First-principles data

Compound	Case	Functional	Remark	Result
HfO2(-111) (monoclinic, hydroxylated, 2.3 terminal OH nm⁻² + 2.3 bridging OH nm⁻²)	N atom (bonded to 2 C and Hf; accepting an H bond from O) of intact adsorbed Hf(NEtMe)4, adsorption density 0.76 nm⁻²	r²SCAN+rVV10	-	distance from N to its nearest bonded C neighbour 1.46 Å; longest N–C bond 1.47 Å; r(N-Hf) 2.17 Å; accepted H-bond length (H···acceptor, O donor) 1.92 Å; height relative to the topmost heavy atom of the surface before adsorption 1.5 Å
bare TiN (100) substrate	N atom (in C6H18N3Sn; bonded to 2 C and Sn) of reacted Sn(NMe2)4 (split into C6H18N3Sn (on Ti) and C2H6N (on Ti)), adsorption density 0.86 nm⁻²	r²SCAN+rVV10	other products may be lower	distance from N to its nearest bonded C neighbour 1.44 Å; longest N–C bond 1.45 Å; r(N-Sn) 2.07 Å; height relative to the topmost heavy atom of the surface before adsorption 4.6 Å
dehydrated amorphous SiO2 surface exposing strained silicon atoms and bearing 1.4 free OH groups per square nanometer	N atom (in C4H10N; bonded to 2 C, and to Si of the surface) of reacted SiH2(NEt2)2 (split into C4H12NSi (on O) and C4H10N (on Si)), adsorption density 0.69 nm⁻²	r²SCAN+rVV10	one small patch, and a learned potential made the glass; the surface is metastable, as it has a lower form; other products may be lower	distance from N to its nearest bonded C neighbour 1.46 Å; longest N–C bond 1.47 Å; distance from adsorbate N to the bonded surface Si atom 1.68 Å; height relative to the topmost heavy atom of the surface before adsorption 0.1 Å
Mo(110) surface with a 1/2 ML (2×1) oxygen overlayer in threefold sites	N atom (in C9H17N2Zr; bonded to 2 C and Zr) of reacted ZrCp(NMe2)3 (split into C9H17N2Zr (on Mo and O) and C2H6N (on Mo)), adsorption density 0.89 nm⁻²	r²SCAN+rVV10	other products may be lower	distance from N to its nearest bonded C neighbour 1.45 Å; longest N–C bond 1.46 Å; r(N-Zr) 2.09 Å; height relative to the topmost heavy atom of the surface before adsorption 3.0 Å